{"formula": "monoclinic GaLi2SbZn2", "sg": "Pm, no. 6", "xc": "DFT (PBE)", "density of states within about 0.4 eV of the Fermi level [states/eV per atom]": 0.186}
{"formula": "monoclinic ordered In1.5Ga0.5NAs", "sg": "Pm, no. 6", "xc": "RPBE", "density of states within about 0.4 eV of the Fermi level [states/eV per atom]": 0.121}
{"formula": "rhombohedral NiPd", "sg": "R-3m, no. 166", "case": "Co at the Ni position (Co_Ni), 25% Co-doped", "xc": "DFT (LDA)", "density of states within about 0.4 eV of the Fermi level [states/eV per atom]": 1.374, "spin polarisation near the Fermi level [%]": -63.38, "net spin moment of the cell [μB]": 5.384, "largest spin moment on one atom [μB]": 1.974}
{"formula": "tetragonal CHfNZr", "sg": "P4/mmm, no. 123", "case": "neutral N-site vacancy (V_N), 32 atoms per supercell", "xc": "DFT (PBE)", "density of states within about 0.4 eV of the Fermi level [states/eV per atom]": 0.242}
{"formula": "TaTe2 (tantalum(IV) telluride)", "case": "2D sheet", "xc": "DFT (r2SCAN)", "remark": "doubtful", "density of states within about 0.4 eV of the Fermi level [states/eV per atom]": 0.525}
{"formula": "hcp cobalt metal", "sg": "P63/mmc, no. 194", "case": "substitutional Fe atom (Fe_Co), doped with 6.25% iron and biaxially strained by -3% in the (0001) plane", "xc": "DFT (PBE)", "density of states within about 0.4 eV of the Fermi level [states/eV per atom]": 0.976, "spin polarisation near the Fermi level [%]": -60.77, "net spin moment of the cell [μB]": 27.02, "largest spin moment on one atom [μB]": 2.554}
{"formula": "orthorhombic PtGe2 (platinum digermanide)", "sg": "Pnnm, no. 58", "xc": "WC", "density of states within about 0.4 eV of the Fermi level [states/eV per atom]": 0.360}
{"formula": "orthorhombic Al2CuMg", "sg": "Cmcm, no. 63", "case": "Au at the Cu position (Au_Cu), 25% Au-doped", "xc": "r²SCAN+rVV10", "density of states within about 0.4 eV of the Fermi level [states/eV per atom]": 0.258}
{"formula": "bcc columbium", "case": "neutral monovacancy (V_Nb), 32 atoms per supercell", "xc": "r²SCAN+SOC", "density of states within about 0.4 eV of the Fermi level [states/eV per atom]": 1.191}
{"formula": "orthorhombic platinum monosilicide", "case": "Ge at the Si position (Ge_Si), 12.5% Ge-doped", "xc": "DFT (r2SCAN)", "density of states within about 0.4 eV of the Fermi level [states/eV per atom]": 0.232}
{"formula": "rhombohedral Bi7Sb", "sg": "R-3m, no. 166", "case": "pair in the far arrangement", "xc": "DFT (r2SCAN)", "remark": "doubtful", "density of states within about 0.4 eV of the Fermi level [states/eV per atom]": 0.131}
{"formula": "cubic AgAlLi2", "sg": "F-43m, no. 216", "xc": "DFT (PBE)", "density of states within about 0.4 eV of the Fermi level [states/eV per atom]": 0.328}
{"formula": "PtTe", "sg": "R-3m", "case": "Ga substituting for Pt, 1 in 14", "xc": "DFT (PBE)", "density of states within about 0.4 eV of the Fermi level [states/eV per atom]": 0.471}
{"formula": "cubic LiNiZn2", "sg": "Fm-3m, no. 225", "xc": "DFT (PBEsol)", "density of states within about 0.4 eV of the Fermi level [states/eV per atom]": 0.374}
{"formula": "hcp Al", "sg": "P63/mmc", "case": "neutral N interstitial, 36-atom cell", "xc": "DFT (PBEsol)", "density of states within about 0.4 eV of the Fermi level [states/eV per atom]": 0.391}
{"formula": "tetragonal CaGeHNi", "sg": "P4/nmm, no. 129", "case": "Ga at the Ge position (Ga_Ge), 25% Ga-doped", "xc": "vdW-DF-C09", "density of states within about 0.4 eV of the Fermi level [states/eV per atom]": 0.385}
{"formula": "MgPbCSe", "sg": "R3m", "xc": "DFT (PBEsol)", "density of states within about 0.4 eV of the Fermi level [states/eV per atom]": 0.320}
{"formula": "rhombohedral ordered Hf0.5Ti0.5C", "sg": "R-3m, no. 166", "case": "neutral antisite Ti on the Hf sublattice (Ti_Hf), 28 atoms per supercell", "xc": "rSCAN", "density of states within about 0.4 eV of the Fermi level [states/eV per atom]": 0.143}
{"formula": "Mo2AlN3", "sg": "R32", "xc": "DFT (PBEsol)", "density of states within about 0.4 eV of the Fermi level [states/eV per atom]": 0.228}
{"formula": "rhombohedral La3Pd2", "sg": "R-3, no. 148", "xc": "rSCAN", "density of states within about 0.4 eV of the Fermi level [states/eV per atom]": 0.999}
{"formula": "orthorhombic C3HfTa2", "sg": "Immm, no. 71", "case": "-1.5% biaxial strain in the (001) plane ({110} of the parent cubic lattice)", "xc": "DFT (PBE)", "density of states within about 0.4 eV of the Fermi level [states/eV per atom]": 0.260}
{"formula": "monoclinic BaN2 (barium diazenide)", "sg": "C2/c, no. 15", "xc": "DFT (r2SCAN)", "density of states within about 0.4 eV of the Fermi level [states/eV per atom]": 0.509}
{"formula": "NbW2MoSe8", "sg": "P3m1", "case": "In substituting for W (site 2 of 2), 1 in 8", "xc": "r²SCAN+D3(BJ)", "density of states within about 0.4 eV of the Fermi level [states/eV per atom]": 0.343}
{"formula": "monoclinic CN2Nb2Zr", "sg": "C2/m, no. 12", "case": "Ti at the Zr position (Ti_Zr), on 1 of 5 sublattice sites", "xc": "DFT (PBEsol)", "density of states within about 0.4 eV of the Fermi level [states/eV per atom]": 0.404}